Q: What does r²SCAN give for CsLi2(OH)3 (space group P21/m)?
A: The calculated band gap is 5.12 eV.

Task: estimate the HSE06 result for cesium thallium trichloride (space group I4/m).
Answer: calculated band gap 1.80 eV
When CsTlCl3 (perovskite) is measured, the optical gap is 2.5 eV (approximate).